Calculated properties

[DFT-PBE] VScC₂ in R3̄m, #166, (112̄0) surface, d_slab = 9.2 Å: electronic density of states near the Fermi level (within about 0.2 eV) = 0.276 states/eV per atom